DFT results

Compound  Space group  Case  Theory  Remark  Electron work function [eV]
Al5 Fe4 Ir1  -  thin (110)-oriented layer, about 8 Å thick, with In for the outermost Al  PBEsol  -  4.12
TaNiAl2  -  (110) film, about 8 Å thick (on the ordered crystal's own axes), with Ti for the outermost Al  PBEsol  -  4.46
Ge1 Sb1 Y2  -  thin (001)-oriented layer, about 8 Å thick (on the ordered crystal's own axes)  r2SCAN  -  3.53
Si3 Ta1 Ti2  P2/m, #10  (100) surface plane, 11.2 Å film  PBEsol  -  3.56
Co1 Mo1 Nb1 Ti1  Imm2, #44  (100) surface plane, 8.0 Å film  r2SCAN  doubtful: the cells may differ in a second way, such as a distortion that only some of them made, so their differences needn't come from the stated change  3.48
Fe5 Rh1  -  thin (100)-oriented layer, about 13 Å thick  HSE06  doubtful  3.70
Ga1 Ni8 Pt2  C2/m, #12  (110) surface plane, 6.9 Å film  r2SCAN  -  4.71
Bi5 S3 Sb1 Te6  -  As at the Te position (site 2 of 6) in a sheet, 1 in 12  r2SCAN  doubtful: the cells may differ in a second way, such as a distortion that only some of them made, so their differences needn't come from the stated change  5.33